At the DFT (PBEsol) level, ordered Mg0.5Hg0.5PbAs2 in I-4, #82 ((001)-plane biaxial strain: +1%, cell clamped out of plane) shows an energy relative to the unstrained cell of 1.747 meV/atom and a mean in-plane stress, positive in tension of 0.978 GPa. At the PET-OMat-S (machine-learned potential) level, Ta2Cr2AlC3 in P6_3/mmc, #194 ((0001)-plane biaxial strain: +1%, cell clamped out of plane) shows an energy relative to the unstrained cell of 3.785 meV/atom and a mean in-plane stress, positive in tension of 5.107 GPa.